Calculated properties

Al6C3N2 (R-3m), Cr_Al defect (next to 3 C), 1 of 18 replaced by r2SCAN (remark: doubtful) => substitution energy 1.67 eV